compound  symmetry  case  method  remark  result
In-Ga-Zn oxide (amorphous, 4:1:1 metal atomic ratio)  -  O atom (bonded to 2 In and 1 Ga; 3.20 Å from the defect) at interstitial H (charge -1; as H on metal; nearest metals In at 1.8 Å, In at 3.1 Å, In at 3.4 Å, In at 3.5 Å and In at 3.5 Å)  HSE06 on r²SCAN geometries  such values missed their lab check; a learned potential made the glass; usually not the lowest form at this charge  quadrupole coupling C_Q of ¹⁷O 5.41 MHz
SiO<sub>2</sub>/Si<sub>0.75</sub>Ge<sub>0.25</sub>(001) with the substrate at its relaxed lattice constant  -  Ge dangling bond (backed by three Si) (charge -1; 0.4 Å into the Si0.75Ge0.25 from the interface; nearest its centre are Ge at 0.0 Å, Si at 2.4 Å and Si at 2.4 Å) in a stack  PBEsol on HSE06 geometries  atoms' shifts narrowly missed their lab check; one small model of the interface; the alloy is an ordered stand-in  initial-state O 1s binding-energy shift caused by the defect (one atom 3.4 Å from the defect's centre) -0.58 eV; initial-state O 1s binding-energy shift caused by the defect (one atom 3.6 Å from the defect's centre) -0.62 eV; initial-state Si 2p binding-energy shift caused by the defect (mean over 2 atoms 3.6 Å from the defect's centre) -0.34 eV; initial-state O 1s binding-energy shift caused by the defect (mean over 2 atoms 3.7 Å from the defect's centre) -0.33 eV; initial-state Si 2p binding-energy shift caused by the defect (one atom 3.9 Å from the defect's centre, the lower in value of 2 sorts there) -0.41 eV; initial-state Si 2p binding-energy shift caused by the defect (one atom 3.9 Å from the defect's centre, the higher in value of 2 sorts there) -0.34 eV
second transition structure along the aqueous reaction pathway for F⁻-mediated Si–O scission in SiO<sub>2</sub> modeled as a Si(OSiH<sub>3</sub>)F<sub>2</sub>-OSiH<sub>3</sub> cluster  -  6 further explicit waters, etchant at 1 mol/L, associative path; at this point: Si-O forms  ωB97M-V/SMD//B3LYP-D4  -  Si-O Wiberg bond order (bond to the leaving group) 0.66; intrinsic atomic orbital charge on the central Si 1.97 e; intrinsic atomic orbital charge on the leaving O -1.03 e; Si-O Wiberg bond order (forming bond) 0.07
InGaZnO4 (R3m) with Te on 11.1% of the Ga sites (1.4×10²¹ cm⁻³)  -  crystal with Ga and Zn in separate layers, periodic array of neutral dopants, at the undoped r2SCAN lattice, site symmetry m, no spin-orbit coupling  r2SCAN  not checked against measurements; another form is close in energy, and other methods may prefer it  magnetic moment per dopant 1 μB; magnetic moment on Te 0.49 μB; magnetic moment on Te's neighbors 0.26 μB
Al7BN8  Cm  Mn on Al's site, an ordered alloy, on the 4b site with 4 N neighbours at a mean 1.90 Å  DD-RSH-CAM  this method missed its lab check on levels  emission width at 300 K (electron capture at charge 0) 0.70 eV
ordered Hf<sub>0.5</sub>Zr<sub>0.5</sub>O<sub>2</sub>  Pc  V<sub>O</sub>–Mg<sub>Hf</sub> center, on the O sublattice with 2 Hf and 2 Zr neighbours, average bond length 2.19 Å, total magnetization 1 μB for q = -1 and 0 μB for q = -2, in a metastable structure at q = -1  r2SCAN  -  mass-weighted displacement ΔQ between the charge states (-1/-2) 2.31 amu^½ Å; largest displacement of an atom between the charge states (-1/-2) 0.11 Å
AlN  -  Zr<sub>Al</sub> center, charge -1, spin 1, about C3v symmetry, nucleus: Al with 4 N at 1.85 to 1.92 Å, 3.35 Å from the atom with the most spin, mean of 3 alike  DD-PBE0 on HSE06 geometries  the isotropic part lacks core polarization  isotropic ²⁷Al hyperfine coupling a 3.92 MHz; axial ²⁷Al hyperfine coupling b (A∥ = a + 2b) 0.26 MHz
hydrolysis of the Ge-Ge bond in GeH<sub>2</sub>(GeH<sub>3</sub>)-GeH<sub>3</sub> (a cluster model of germanium) in aqueous solution  -  model with 2 extra explicit waters, reacting directly in pure water without forming an adduct  PBE0-D3(BJ)/SMD//B3LYP-D4  this method missed its lab check; the change with temperature is unreliable; ωB97M-V's barriers for Ge and SiGe are far above those from measured etch rates  log10 of the Eyring rate per bond in s⁻¹ (80 °C, in pure water) -14.2; log10 of the Eyring rate per bond in s⁻¹ (160 °C, in pure water) -10.7
clean InAs(110) surface  -  surface As atom (bonded to H and 3 In; 0.3 Å below the adsorbate-free surface's top heavy atom) beside the adsorbed product of the step N2H4 → NHNH2* + H* (N2H4 dissociates at a bond to H), adsorbed at a surface density of 0.64 × 10¹⁴ per cm²  r²SCAN ΔSCF on r²SCAN+rVV10 geometries  its lab check passed, but had no case like this; its calibration, in a metal, may not carry over; the product may have lower forms  core-level As 3d5/2 binding energy (from the vacuum level of the adsorbate-free surface, calibrated to one measured line) 46.00 eV
monoclinic HfO<sub>2</sub>  P2<sub>1</sub>/c  N<sub>i</sub>–Ti<sub>Hf</sub> center, charge 0, spin 1/2, about C1 symmetry, nucleus: Hf with 6 O at 2.03 to 2.25 Å and 1 N at 2.24 Å, 2.24 Å from the atom with the most spin  PBEsol on HSE06 geometries  hardly checked against measurements for such a metal; this charge is never the stable one; the isotropic part lacks core polarization  isotropic ¹⁷⁷Hf hyperfine coupling a 18.4 MHz; axial ¹⁷⁷Hf hyperfine coupling b (A∥ = a + 2b) 2.19 MHz
amorphous In-Ga-Zn oxide (In:Ga:Zn = 1:3:2)  -  metal with a share of the trapped electrons at an O vacancy holding one H (charge -1; with two electrons trapped on metals)  LAK ΔSCF on r²SCAN geometries  not checked against measurements; a learned potential made the glass; without the cell's charged background, about 0.2 eV higher per unit of positive charge; some sites may ionize in a larger cell; some sites include a lasting rearrangement of the glass; most sites are probably less stable than at charge +1  core-level Zn 2p binding-energy shift (relative to its element's mean in the defect-free film, lowest of 11 sites where that is Zn) -0.91 eV; core-level Zn 2p binding-energy shift (relative to its element's mean in the defect-free film, highest of 11 sites where that is Zn) 0.38 eV; core-level Zn 2p binding-energy shift (relative to its element's mean in the defect-free film, mean over the 3 sites where it's bonded to 2 O) 0.31 eV; core-level Zn 2p binding-energy shift (relative to its element's mean in the defect-free film, mean over the 8 sites where it's bonded to 3 O) -0.41 eV
a bilayer of GaSe-type GaInS2 (S-Ga-In-S from the bottom) on SnSe2 in AbC CaaC stacking  -  sites lettered from the bottom, anions in capitals, strained to a common lattice  optB86b-vdW  not checked against measurements  electrostatic potential step (vacuum above minus below) -236.1 mV
O vacancy near the interface of Al-doped HfO<sub>2</sub>/SiO<sub>2</sub> on Si(001)  -  0.2 Å into the amorphous HfO2 from interface 3, the second interface of SiO2 with HfO2, total charge 0, reaction: the O vacancy + H2 → 2 H on its cations  RPBE + transition-state theory with a kT/h prefactor  one path at one site in one model; may include a change elsewhere in the stack; not checked against measurements  log10 of the zero-point-corrected forward rate per second (at 125 °C) 8.8; log10 of the zero-point-corrected forward rate per second (at 400 °C) 10.7; log10 of the zero-point-corrected reverse rate per second (at 125 °C) 10.7; log10 of the zero-point-corrected reverse rate per second (at 400 °C) 11.8
gas-phase TS for protolytic formation of SiH<sub>2</sub>F<sub>2</sub> from SiH<sub>2</sub>ClF and HF with release of HCl  -  S = 0 pathway  ωB97X-D3(BJ)  -  magnitude of the imaginary frequency 240 cm-1; total Hirshfeld charge on the first reactant's atoms -0.11 e
hydrogenated amorphous silicon carbide (SiC:H) with 42% H (modelled as Si40C44H60)  -  reaction Si-C + H2S → Si-SH + H-C of one molecule with one Si-C bond, at one 1.89 Å bond picked for a low product, with the attacked Si bonded to 4 C, and the leaving C to 1 H and 3 Si at angles of 84°, 113° and 116° to the bond  r²SCAN+rVV10  the glass is a bond-switching model; the highest of 2 saddles; rough, as the saddle's unstable mode wasn't resolved  zero-point correction to the transition-state energy (relative to the free gas and the empty glass) 0.06 eV
Al at the Ru(0001)/N-terminated wurtzite AlN(000-1) coincidence interface  -  preferred site, area per solute 0.76 nm², surface cell ratio 4:3, relative rotation 30°, residual AlN strain 0.5% / 0.5%  r2SCAN  an idealized interface, with no sites tried inside the AlN  shortest Al-Ru distance from the solute 2.50 Å; shortest Al-N distance from the solute 2.74 Å; shortest Al-Al distance from the solute 3.17 Å; Bader charge of the Al solute 2.05 e; Voronoi volume of the Al solute 13.7 Å³
reactant complex of the gas-phase ligand exchange InF3 + Si(CH3)3(N(CH3)2) → In(N(CH3)2)F2 + SiF(CH3)3  -  spin-zero state  r²SCAN-D4//ωB97X-D3(BJ)  not checked against measurements  enthalpy at 298 K relative to the separated reactants -163.9 kJ/mol
Cu(111) (clean surface)  -  Br atom (bonded to 3 Cu of the surface) of reacted SiH2Br2 (split into BrH2Si (on Cu) and Br (on Cu)), adsorbed at a surface density of 1.14 × 10¹⁴ per cm²  PBEsol ΔSCF on r²SCAN+rVV10 geometries  not checked against measurements; other products may be lower  core-level Br 3d5/2 binding-energy shift (relative to Br bonded to Si in gaseous SiH2Br2, after adding the adsorbate-free surface's work function) -2.75 eV
alpha-Al<sub>2</sub>O<sub>3</sub>  -  H<sub>i</sub>–Si<sub>Al</sub> center, overall spin moment 1 μB when the defect charge is -1, 0 μB when it is -2, metastable arrangement when it is -2  r2SCAN  such values missed their lab check  relaxation energy (charge -1, from the geometry of charge -2) 1.71 eV; Huang Rhys factor (charge -1, from the geometry of charge -2) 23; effective phonon energy (charge -1, along the -1/-2 configuration coordinate) 67 meV; relaxation energy (charge -2, from the geometry of charge -1) 1.56 eV; Huang Rhys factor (charge -2, from the geometry of charge -1) 22; effective phonon energy (charge -2, along the -1/-2 configuration coordinate) 64 meV
amorphous In-Zn-O with In:Zn = 1:5  -  O atom (of a hydroxyl; neighbours Zn at 1.99 Å (which has 4 O), Zn at 2.04 Å (4 O), Zn at 2.16 Å (5 O); H at 1.024 Å; 1.02 Å from the defect) at interstitial H (charge +1; as a hydroxyl; nearest metals Zn at 2.2 Å, Zn at 2.4 Å, Zn at 2.5 Å, Zn at 2.6 Å and Zn at 3.0 Å), broadening of 1 eV, energy axis shifted so the ZnO peak matches experiment  LAK with a full core hole on r²SCAN geometries  not checked against measurements; a learned potential made the glass; includes a lasting rearrangement of the glass  peak cross-section of the O K-edge absorption (1st of 2 peaks) 1.05 Mb; peak cross-section of the O K-edge absorption (2nd of 2 peaks) 1.03 Mb
reaction Al(C2H5)3Cl* + TiCpCl2* → Ti(C2H5)CpCl2* + Al(C2H5)2Cl* on Al-terminated Al3Ti(110)  -  -  r²SCAN+rVV10//rev-vdW-DF2  this method puts whole depositions too far uphill; may include the slab's own magnetism; a bond is so stretched that an adsorbate may be little more than its pieces  reaction energy (each species adsorbed separately) 0.50 eV
oxidation of the Si–H bond in the silicon cluster model SiH(SiH<sub>3</sub>)<sub>2</sub>–H by HO<sub>2</sub>⁻ in aqueous solution  -  explicit solvation by 4 extra waters, 1 molar etchant, oxidation in more than one elementary step  PBE0-D3(BJ)/SMD//B3LYP-D4  this method missed its lab check; the change with temperature is unreliable  log10 of the Eyring rate per bond in s⁻¹ (80 °C, 1 mol/L of etchant) 1.2
β-Si<sub>3</sub>N<sub>4</sub>(0001) (NH<sub>2</sub>: 6.0/nm², NH: 6.0/nm²)  -  reaction N-H* + N-Ta(NH2)4* → (N)2Ta(NH2)3* + NH3 (condensation; following N-H* + TaCl5 → N-TaCl4* + HCl and then N-TaCl4* + NH3 → N-TaCl3(NH2)* + HCl and then N-TaCl3(NH2)* + NH3 → N-TaCl2(NH2)2* + HCl and then N-TaCl2(NH2)2* + NH3 → N-TaCl(NH2)3* + HCl and then N-TaCl(NH2)3* + NH3 → N-Ta(NH2)4* + HCl; the grafted Ta is bonded to one NH of the surface), 1.50 nm² supercell  r²SCAN+rVV10  -  zero-point correction to the activation barrier -0.02 eV
GaN  -  Pb<sub>Ga</sub> center, defects of charge -1 at 1×10²⁰ cm⁻³, no scattering by free electrons or holes, mean over crystal directions  HSE06 (partly with r²SCAN force constants) + T-matrix and Boltzmann transport  the same calculation in r2SCAN missed its lab check on dopants that give free carriers  lattice thermal conductivity at 300 K (with only the defect's mass change) 107 W/(m K)